Calculated properties

Within hybrid DFT (HSE06), K3CuC4 (R-3m) is found to have a calculated direct band gap of 4.14 eV. BaTiSe3 (Pnma) was studied in DFT (r2SCAN), where its E_f equals -1.7 eV/atom. Pt2PbBi (P-6m2) was studied in DFT (r2SCAN), where its E_f equals -0.3 eV/atom. Zn4Ni2GeO8 (I4/mmm) was studied in DFT (PBEsol), where its calculated energy gap equals 0.9 eV.